Simulation summary

PBEsol with a finer k-mesh on r²SCAN+rVV10 geometries gives a capacitor at V = 0 (film: wurtzite AlN (0001), both electrodes: NbN (111) with Nb termination) (8 cation planes thick, rock-salt NbN strained to fit the film, abrupt single-domain model) (remark: the same calculation in r2SCAN+rVV10 missed its lab check; an electrode reconstructed; includes any change in the interface's bonding) a change in the electron barrier on polarization switching (pointing away from the electrode minus toward it) of 0.49 eV.

LDA on r²SCAN+rVV10 geometries gives a (001)-oriented ferroelectric BaTiO3 film (P4mm) sandwiched between short-circuited ruthenium-terminated RuAl(001) electrodes (17 cation planes thick, ending in TiO2, CsCl-type RuAl strained to fit the film, abrupt single-domain model) (remark: the same calculation in r2SCAN+rVV10 missed its lab check; the electrode is strained by up to 5.9%; carriers spilled into the film in r2SCAN+rVV10, so barriers and fields reflect a pinned band edge, not the interface; includes any change in the interface's bonding) a change in the electron barrier on polarization switching (pointing away from the electrode minus toward it) of 0.60 eV.

TASK on r²SCAN+rVV10 geometries predicts that an orthorhombic (Pca2_1) Hf0.5Zr0.5O2(111) ferroelectric capacitor with Ru(0001) electrodes at zero bias (6 cation planes thick, ordered alloy, hcp Ru strained to fit the film, abrupt single-domain model, polarization counted from cubic fluorite, with 1 O added for each outermost cation at its top interface, at the top electrode) (remark: the same calculation in r2SCAN+rVV10 missed its lab check; includes any change in the interface's bonding) has a change in the electron barrier on polarization switching (pointing away from the electrode minus toward it) of 0.03 eV.

r²SCAN+rVV10 gives a capacitor at V = 0 (film: wurtzite AlN (0001), both electrodes: NiAl (001) with Al termination) (8 cation planes thick, CsCl-type NiAl strained to fit the film, abrupt single-domain model) (remark: this method missed its lab check; the electrode is strained by up to 6.0%; includes any change in the interface's bonding) a change in the electron barrier on polarization switching (pointing away from the electrode minus toward it) of -0.95 eV, a change in the electron barrier on polarization switching (pointing away from the electrode minus toward it, scaled to a thick film) of -0.92 eV and an effective screening length of -0.030 Å.

RPBE on r²SCAN+rVV10 geometries predicts that a wurtzite Al0.67Sc0.33N(0001) capacitor with short-circuited W(110) electrodes (8 cation planes thick, ordered alloy with zigzag chains of the rarer cation, bcc W strained to fit the film, abrupt single-domain model) (remark: the same calculation in r2SCAN+rVV10 missed its lab check; includes any change in the interface's bonding) has a change in the electron barrier on polarization switching (pointing away from the electrode minus toward it) of -0.49 eV.

RPBE on r²SCAN+rVV10 geometries gives the CoSi2(111)/Pca2_1-Hf0.5Zr0.5O2(111)/CoSi2(111) junction in short circuit with Si termination of both electrodes (6 cation planes thick, ordered alloy, fluorite-type CoSi2 strained to fit the film, abrupt single-domain model, polarization counted from cubic fluorite) (remark: the same calculation in r2SCAN+rVV10 missed its lab check; includes any change in the interface's bonding) a change in the electron barrier on polarization switching (pointing away from the electrode minus toward it) of -0.03 eV.

r²SCAN+rVV10 predicts that a shorted capacitor of wurtzite Al0.67Sc0.33N (0001) between Rh(110) electrodes (8 cation planes thick, ordered alloy with zigzag chains of the rarer cation, fcc Rh strained to fit the film, abrupt single-domain model) (remark: this method missed its lab check; the electrode is strained by up to 5.0%; includes any change in the interface's bonding) has a change in the electron barrier on polarization switching (pointing away from the electrode minus toward it) of 0.94 eV, a change in the electron barrier on polarization switching (pointing away from the electrode minus toward it, scaled to a thick film) of 1.03 eV and an effective screening length of 0.043 Å.

RPBE on r²SCAN+rVV10 geometries predicts that a wurtzite AlN(0001) capacitor with short-circuited W(110) electrodes (6 cation planes thick, bcc W strained to fit the film, abrupt single-domain model) (remark: the same calculation in r2SCAN+rVV10 missed its lab check; the film is so thin that its interfaces distort its middle; includes any change in the interface's bonding) has a change in the electron barrier on polarization switching (pointing away from the electrode minus toward it) of -0.86 eV.

LDA on r²SCAN+rVV10 geometries predicts that a shorted capacitor of wurtzite AlN (0001) between V-ended VN(111) electrodes (8 cation planes thick, rock-salt VN strained to fit the film, abrupt single-domain model) (remark: the same calculation in r2SCAN+rVV10 missed its lab check; the electrode is strained by up to 5.6%; an electrode reconstructed; includes any change in the interface's bonding) has a change in the electron barrier on polarization switching (pointing away from the electrode minus toward it) of -1.20 eV.

PBEsol with a finer k-mesh on r²SCAN+rVV10 geometries predicts that a shorted capacitor of polar (Pca21) Hf0.5Zr0.5O2 (001) between Mo(110) electrodes (8 cation planes thick, ordered alloy, bcc Mo strained to fit the film, abrupt single-domain model, polarization counted from cubic fluorite, with 1 O added for each outermost cation at its top interface, at the bottom electrode) (remark: the same calculation in r2SCAN+rVV10 missed its lab check; includes any change in the interface's bonding) has a change in the electron barrier on polarization switching (pointing away from the electrode minus toward it) of 0.17 eV.

PBEsol on r²SCAN+rVV10 geometries predicts that a capacitor at V = 0 (film: wurtzite Al0.67Sc0.33N (0001), both electrodes: TiN (111) with Ti termination) (10 cation planes thick, ordered alloy with zigzag chains of the rarer cation, rock-salt TiN strained to fit the film, abrupt single-domain model) (remark: the same calculation in r2SCAN+rVV10 missed its lab check; the electrode is strained by up to 5.6%; includes any change in the interface's bonding) has a change in the electron barrier on polarization switching (pointing away from the electrode minus toward it) of -0.97 eV.

PBEsol on r²SCAN+rVV10 geometries gives an orthorhombic (Pca2_1) Hf0.5Zr0.5O2(111) ferroelectric capacitor with N-terminated MoN(0001) electrodes at zero bias (6 cation planes thick, ordered alloy, NiAs-type MoN strained to fit the film, abrupt single-domain model, polarization counted from cubic fluorite) (remark: the same calculation in r2SCAN+rVV10 missed its lab check; the electrode is strained by up to 5.4%; an electrode reconstructed; includes any change in the interface's bonding) a change in the electron barrier on polarization switching (pointing away from the electrode minus toward it) of 0.22 eV.